{"compound": "BaSrCr2O6", "space_group": "Fm-3m", "system": "on the lattice of BaSrMo2O6", "method": "GGA-PBEsol", "average distance from each atom to its closest neighbor [Å]": 2.160, "average distance from the Cr site to its 6 nearest neighbors [Å]": 1.995}
{"compound": "ZnSiSe₃", "system": "2D sheet", "method": "GGA-PBEsol", "average distance from each atom to its closest neighbor [Å]": 2.452, "vertical distance between the top and bottom atoms [Å]": 6.144, "a-axis length [Å]": 3.588, "average first-shell bond length around the Se site [Å]": 2.595}
{"compound": "GeSnS2Se2", "system": "sheet, -2.4% biaxial strain in its plane", "method": "GGA-PBEsol", "average distance from each atom to its closest neighbor [Å]": 2.485, "vertical distance between the top and bottom atoms [Å]": 3.249, "minimum distance from Ge to its nearest neighbors [Å]": 2.443, "first-shell Ge bond distance (max.) [Å]": 2.527}
{"compound": "ordered Ba₀.₅Sr₀.₅F₂", "space_group": "P4/mmm, #123", "system": "+2% biaxial strain in (100), no Poisson relaxation", "method": "GGA-PBE", "average distance from each atom to its closest neighbor [Å]": 2.626, "minimum distance from Ba to its nearest neighbors [Å]": 2.702, "first-shell Ba bond distance (max.) [Å]": 2.728}
{"compound": "MoTa", "space_group": "Cmmm, #65", "system": "+2.25% biaxial strain in (100), no Poisson relaxation", "method": "GGA-PBE", "average distance from each atom to its closest neighbor [Å]": 2.806, "minimum distance from Mo to its nearest neighbors [Å]": 2.806, "first-shell Mo bond distance (max.) [Å]": 2.881}
{"compound": "VZrP₂Cl₂", "system": "2D sheet, lattice fixed to that of ZrVAs₂Cl₂", "method": "LDA", "average distance from each atom to its closest neighbor [Å]": 2.402, "vertical distance between the top and bottom atoms [Å]": 3.113, "average distance from the P site to its 3 nearest neighbors [Å]": 2.397}
{"compound": "CuAu-ordered In₀.₅Ga₀.₅Sb", "system": "+2.4% [100] uniaxial strain, lateral dimensions fixed", "method": "GGA-PBEsol", "average distance from each atom to its closest neighbor [Å]": 2.725, "minimum distance from Sb to its nearest neighbors [Å]": 2.688, "first-shell Sb bond distance (max.) [Å]": 2.827}
{"compound": "Pt₃Pd₂RuSi₃", "space_group": "Amm2, #38", "system": "lattice fixed to that of RuPd₂Ni₃Si₃", "method": "r²SCAN", "average distance from each atom to its closest neighbor [Å]": 2.299, "average distance from the Pt site to its 12 nearest neighbors [Å]": 2.594}
{"compound": "BiInCu₄", "space_group": "P6̄m2, #187", "system": "lattice fixed to that of Co₄InBi", "method": "GGA-PBEsol", "average distance from each atom to its closest neighbor [Å]": 2.476, "average first-shell bond length around the Cu site [Å]": 2.666}
{"compound": "BaGeF6", "space_group": "R-3m", "system": "+2.4% biaxial strain in the (0001) plane, other dimensions held", "method": "GGA-PBE", "average distance from each atom to its closest neighbor [Å]": 1.974, "minimum distance from F to its nearest neighbors [Å]": 1.840, "first-shell F bond distance (max.) [Å]": 1.840}
{"compound": "Pb₃Si₄C₅Ge₂", "space_group": "Cm, #8", "system": "lattice fixed to that of Sn₃Si₄C₅Ge₂", "method": "GGA-PBEsol", "average distance from each atom to its closest neighbor [Å]": 2.028, "average first-shell bond length around the Pb site [Å]": 2.439}
{"compound": "MnTiBa₂Sb₄", "space_group": "I4̄m2, #119", "system": "[110], [001] shear strain component = +2.25%", "method": "GGA-PBE", "remark": "doubtful", "average distance from each atom to its closest neighbor [Å]": 3.045, "minimum distance from Sb to its nearest neighbors [Å]": 2.754, "first-shell Sb bond distance (max.) [Å]": 3.156}
{"compound": "Ga₃InSb₂P₆", "space_group": "P4̄m2, #115", "system": "lattice fixed to that of InGa₃Al₂P₆", "method": "GGA-PBEsol", "average distance from each atom to its closest neighbor [Å]": 2.338, "average distance from the Sb site to its 4 nearest neighbors [Å]": 2.557}
{"compound": "CoPtB2", "space_group": "Amm2", "system": "on the lattice of CoNiB2", "method": "GGA-PBE", "average distance from each atom to its closest neighbor [Å]": 1.911, "average distance from the Pt site to its 7 nearest neighbors [Å]": 2.163}
{"compound": "Ni₂La₂I", "space_group": "P6̄m2, #187", "system": "-2.25% biaxial strain in (112̄0), no Poisson relaxation", "method": "GGA-PBEsol", "average distance from each atom to its closest neighbor [Å]": 2.766, "minimum distance from I to its nearest neighbors [Å]": 3.356, "first-shell I bond distance (max.) [Å]": 3.358}
{"compound": "CoI₂", "system": "2D sheet, lattice fixed to that of FeI₂", "method": "GGA-PBEsol", "average distance from each atom to its closest neighbor [Å]": 2.655, "vertical distance between the top and bottom atoms [Å]": 2.789, "average distance from the Co site to its 6 nearest neighbors [Å]": 2.655}
{"compound": "Ga₃PAs₂", "space_group": "P3m1, #156", "system": "lattice fixed to that of In₃PAs₂", "method": "GGA-PBE", "average distance from each atom to its closest neighbor [Å]": 2.618, "average distance from the Ga site to its 4 nearest neighbors [Å]": 2.648}
{"compound": "GaAl3As4", "space_group": "Pm", "system": "+2.25% shear strain between [001] and [100]", "method": "GGA-PBE", "average distance from each atom to its closest neighbor [Å]": 2.477, "minimum distance from As to its nearest neighbors [Å]": 2.473, "first-shell As bond distance (max.) [Å]": 2.498}
{"compound": "ordered Sc₀.₈Al₀.₂N", "space_group": "C2/m, #12", "system": "+2% biaxial strain in (010), no Poisson relaxation", "method": "GGA-PBE", "average distance from each atom to its closest neighbor [Å]": 2.214, "minimum distance from Sc to its nearest neighbors [Å]": 2.227, "first-shell Sc bond distance (max.) [Å]": 2.351}
{"compound": "Ti2N2ClBr", "system": "sheet", "method": "GGA-PBE", "average distance from each atom to its closest neighbor [Å]": 2.247, "vertical distance between the top and bottom atoms [Å]": 6.098, "a-axis length [Å]": 3.430, "average distance from the Ti site to its 4 nearest neighbors [Å]": 2.020}
{"compound": "CdSnO₂", "space_group": "Pm, #6", "system": "lattice fixed to that of SnZnO₂", "method": "GGA-PBE", "average distance from each atom to its closest neighbor [Å]": 2.113, "average distance from the Cd site to its 4 nearest neighbors [Å]": 2.277}
{"compound": "VN", "space_group": "P6₃mc, #186", "system": "lattice fixed to that of MoN", "method": "GGA-PBEsol", "average distance from each atom to its closest neighbor [Å]": 2.132, "average distance from the V site to its 6 nearest neighbors [Å]": 2.161}
{"compound": "RhAl3", "space_group": "Pm-3m", "system": "+2% uniaxial strain along [111], other dimensions held", "method": "GGA-PBEsol", "average distance from each atom to its closest neighbor [Å]": 2.724, "minimum distance from Rh to its nearest neighbors [Å]": 2.724, "first-shell Rh bond distance (max.) [Å]": 2.760}
{"compound": "Ta2NiSe5", "system": "sheet, on the lattice of Ta2NiS5", "method": "GGA-PBEsol", "average distance from each atom to its closest neighbor [Å]": 2.441, "vertical distance between the top and bottom atoms [Å]": 4.508, "average first-shell bond length around the Se site [Å]": 2.511}
{"compound": "IrPtSi", "space_group": "F4̄3m, #216", "system": "lattice fixed to that of PtNiSi", "method": "GGA-PBE", "average distance from each atom to its closest neighbor [Å]": 2.404, "average distance from the Ir site to its 4 nearest neighbors [Å]": 2.404}
{"compound": "Sn₃Ag₂Au", "space_group": "Fmm2, #42", "system": "-3% [100] uniaxial strain, lateral dimensions fixed", "method": "GGA-PBEsol", "average distance from each atom to its closest neighbor [Å]": 2.803, "minimum distance from Au to its nearest neighbors [Å]": 2.845, "first-shell Au bond distance (max.) [Å]": 2.904}
{"compound": "MgZnSe2", "space_group": "P3m1", "system": "+2.25% uniaxial strain along [0001], other dimensions held", "method": "GGA-PBEsol", "average distance from each atom to its closest neighbor [Å]": 2.494, "minimum distance from Zn to its nearest neighbors [Å]": 2.468, "first-shell Zn bond distance (max.) [Å]": 2.496}
{"compound": "CaCl₂", "system": "2D sheet, in-plane strain: +2.4%, biaxial", "method": "r²SCAN", "average distance from each atom to its closest neighbor [Å]": 2.777, "vertical distance between the top and bottom atoms [Å]": 2.715, "minimum distance from Ca to its nearest neighbors [Å]": 2.777, "first-shell Ca bond distance (max.) [Å]": 2.777}
{"compound": "Ca2Sn", "space_group": "P63/mmc", "system": "on the lattice of Ca2Ge", "method": "GGA-PBEsol", "average distance from each atom to its closest neighbor [Å]": 3.082, "average distance from the Sn site to its 3 nearest neighbors [Å]": 2.925}
{"compound": "ordered Ge₀.₅Sn₀.₅O₂", "space_group": "Cmmm, #65", "system": "+3% [010] uniaxial strain, lateral dimensions fixed", "method": "GGA-PBEsol", "average distance from each atom to its closest neighbor [Å]": 1.938, "minimum distance from Sn to its nearest neighbors [Å]": 2.031, "first-shell Sn bond distance (max.) [Å]": 2.150}
{"compound": "TaHfC₂", "space_group": "Cm, #8", "system": "-3% biaxial strain in (001), no Poisson relaxation", "method": "r²SCAN", "average distance from each atom to its closest neighbor [Å]": 2.198, "minimum distance from Hf to its nearest neighbors [Å]": 2.198, "first-shell Hf bond distance (max.) [Å]": 2.285}
{"compound": "W2MoSi6", "space_group": "C222", "system": "-3.6% biaxial strain in the (010) plane, other dimensions held", "method": "LDA", "average distance from each atom to its closest neighbor [Å]": 2.461, "minimum distance from Si to its nearest neighbors [Å]": 2.454, "first-shell Si bond distance (max.) [Å]": 2.670}